Calculated properties

ZnNbVO6 (Cm), uniaxial [100] strain of +2% / HSE06 / maximum first-shell bond length around oxygen 2.083 Å / mean transverse strain ε_trans -0.573 %
CH7F5N6O2S (P-1), at a pressure of 2 GPa / r2SCAN+D3(BJ) / maximum first-shell bond length around oxygen 1.255 Å / volume change -9.011 %
C5H9NO3S (P1) / r2SCAN+D3(BJ) / maximum first-shell bond length around oxygen 1.249 Å
N-Nb2O5, under biaxial strain of +2% in the (001) plane, other dimensions fixed / HSE06 (remark: doubtful: the result may have an error that comes from the set-up or the analysis) / maximum first-shell bond length around oxygen 2.040 Å
Bi2GeO5 (Cmc21), ε_biax = -2% in the (100) plane / r²SCAN / maximum first-shell bond length around oxygen 2.802 Å / strain perpendicular to the (100) plane 1.476 %
SrBi2O4 (C2/m), at 3 GPa / r2SCAN+D3(BJ) / maximum first-shell bond length around oxygen 2.271 Å / volume change -7.329 %
ordered Mg0.125Zn0.875O (Cm), ε_biax = +0.8% in the (100) plane / r²SCAN / maximum first-shell bond length around oxygen 1.993 Å / strain perpendicular to the (100) plane -0.957 %
Os3O6Br5Cl (Fmm2) / r2SCAN+D3(BJ) / maximum first-shell bond length around oxygen 1.855 Å
SnSi2O6 (C222), ε_biax = +1.2% in the (001) plane / r²SCAN / maximum first-shell bond length around oxygen 1.616 Å / strain perpendicular to the (001) plane -1.615 %
MnO (Cm), at a pressure of 8 GPa / r²SCAN / maximum first-shell bond length around oxygen 2.002 Å / volume change -6.262 %
Fe2YO (Imma) / PBEsol / maximum first-shell bond length around oxygen 1.935 Å
beta-PbO (Pbcm), ε_biax = +1.2% in the (100) plane / r2SCAN+rVV10 / maximum first-shell bond length around oxygen 2.493 Å / strain perpendicular to the (100) plane -0.598 %
C13H10N4O5 (C2), at a pressure of 0.5 GPa / r2SCAN+D3(BJ) / maximum first-shell bond length around oxygen 1.233 Å / volume change -2.853 %
C16H11ClO (P1), uniaxial [010] strain of +2.25% / r2SCAN+D3(BJ) / maximum first-shell bond length around oxygen 1.226 Å / mean transverse strain ε_trans -0.966 %
C7H8O2Te (P-1), +0.75% uniaxial strain along [010] / HSE06+D3 / maximum first-shell bond length around oxygen 1.422 Å / mean transverse strain ε_trans -0.074 %
YLuH2O2S2 (Pm), ε_biax = +2.4% in the (001) plane / r²SCAN / maximum first-shell bond length around oxygen 0.973 Å / strain perpendicular to the (001) plane -1.886 %